Computed values

Calculations on MgNi4Sb [F-43m] with r²SCAN yield an electrons per atom (filled shells, Ni 3d) of 8.9, a band centre from the Fermi level (filled shells, Ni 3d) of -1.83 eV, an electrons per atom (filled shells, Sb 5s) of 1.7, a band centre from the Fermi level (filled shells, Sb 5s) of -10.33 eV, an electrons per atom (filled shells, Sb 5p) of 3.7 and a band centre from the Fermi level (filled shells, Sb 5p) of -4.93 eV.

With r²SCAN, we obtain for Ti5AlSb3 [P63/mcm] an energy of formation of -0.56 eV/atom.

With r²SCAN+U+rVV10, we obtain for TiOF [Pmmn] a distance to the next valence band of its spin of 0.00 eV.

Calculations on CePuMg2Hg4 [R-3m] with r²SCAN yield an energy of formation of -0.44 eV/atom.

With r²SCAN+rVV10, we obtain for (C2H10N2)(C4H2O4) [P-1] a computed band gap of 3.39 eV.

Calculations on Al11O15N [P1] with r²SCAN yield a hole mass (at 11° from the normal to the bc plane) of 1.4 m_e, a hole mass (at 32° from c) of 7.2 m_e and a hole mass (at 29° from b) of 50 m_e.

Calculations on ScZr5Ru6 [Cmmm] with r²SCAN yield a unscreened plasma energy of free electrons of 4.80 eV, a lowest plasmon of 11.57 eV, a sunlight absorbed by an opaque piece of 46 %, a daylight through a 10 nm film of 23 %, a width of hyperbolic range of 0.00 eV and a mean interband ε2 from 800 to 2500 nm of 22.

With r²SCAN, we obtain for LiPb2IO6 [C2/m] a mean Bader charge (Li) of 0.92 e, a mean Bader charge (Pb) of 1.47 e, a mean Bader charge (I) of 3.62 e and a mean Bader charge (O) of -1.25 e.

Calculations on PuBr2Cl5 [C2/m] with r²SCAN+rVV10 yield a nearest neighbours (Br–Br) of 2.32 Å and a nearest neighbours (Pu–Cl) of 2.46 Å.

Calculations on RbTaMoO6 [Imma] with r²SCAN yield a mean Bader basin volume (Rb) of 29.9 Å³, a mean Bader basin volume (Ta) of 8.9 Å³, a mean Bader basin volume (Mo) of 8.3 Å³ and a mean Bader basin volume (O) of 15.1 Å³.

With HSE, we obtain for CsCu2NiBr8 [C2/m] a sizes of the largest moments within atomic spheres (Ni) of 1.56 μB, a sizes of the largest moments within atomic spheres (Cu) of 0.59 μB and a sizes of the largest moments within atomic spheres (Br) of 0.14 μB.

Calculations on ordered Ta0.5Nb0.5Pd2 [Pmmm] with r²SCAN yield a resistivity times mean free path along worst axis of 18.3 ×10⁻¹⁶ Ω m².

With r²SCAN, we obtain for the 155Gd Mössbauer spectrum of Li4Gd3Si4 [Immm] a mean isomer shift against a source in SmPd3 of 0.48 mm/s.

Calculations on CsVSbI6 [P312] with r²SCAN+U+rVV10 shifted to the HSE06 gap yield an onset of direct absorption at 1 per μm of 2.96 eV, a computed onset above band gap of 0.07 eV, an onset of direct absorption at 10 per μm of 3.05 eV, a direct absorption at 589 nm of 0.00 per μm and an efficiency of an ideal solar cell 0.5 μm thick by direct absorption of 5.0 %.

With r²SCAN, we obtain for Cu2Au5Zn5 [C2/m] a field gradient Vzz (Cu) of -1.55 ×10²¹ V/m², a field gradient's asymmetry (Cu) of 0.73, a quadrupole coupling size (Cu) of 8.25 MHz and a highest NQR line (Cu) of 4.48 MHz.

Calculations on La4Co3Ni [Pmm2] with r²SCAN yield a net moment of 0.00 μB/atom.

With r²SCAN, we obtain for LaAlWO6 [P312] a computed least direct gap of 3.54 eV and a computed band gap with spin-orbit coupling of 3.47 eV.

Calculations on Sr2PtGa3 [Pmm2] with r²SCAN yield a states at Fermi level with spin-orbit coupling of 0.54 per eV per atom.

With r²SCAN, we obtain for EuScAs [I4/mmm] a band centre from the Fermi level (filled shells, As 4s) of -11.06 eV, an electrons per atom (filled shells, As 4p) of 3.9 and a band centre from the Fermi level (filled shells, As 4p) of -3.06 eV.

With r²SCAN, we obtain for La12Ni6In [Im-3] an interband ε2 (0.5 eV) of 76, an interband ε2 (0.75 eV) of 63, an interband ε2 (1 eV) of 51, an interband ε2 (1.25 eV) of 38, an interband ε2 (1.5 eV) of 26 and an interband ε2 (2 eV) of 17.

Calculations on Sr2Ir2Cu [Immm] with r²SCAN yield an interband ε2 (3 eV) of 11 and an interband ε2 (5 eV) of 6.5.

Calculations on C4H3KO4 [Pbcm] with r²SCAN+rVV10 yield a mean electron mass of 6.60 m_e.

Calculations on MgTiRhAl [F-43m] with r²SCAN shifted to the HSE06 gap yield a refractive index at long wavelengths of 4.46, an electronic permittivity of 19.9, a refractive index at 589 nm of 7.68, an onset of direct absorption at 1 per μm of 1.84 eV, a computed onset above band gap of 0.74 eV and an onset of direct absorption at 10 per μm of 1.89 eV.

With r²SCAN+rVV10, we obtain for C8H12CuN6O6S2 [P21/c] an energy above hull of 465 meV/atom, a cohesive energy of 4.31 eV/atom and a density of 1.88 g/cm³.